Calculated properties

ScInGaAlSe6 [R3] was studied in DFT (PBE) (remark: doubtful: it includes the strain energy of another functional's geometry), where its In2GaAlSe6–Sc2GaAlSe6 mixing energy (R3 endmembers as reference) equals -0.128 meV per atom.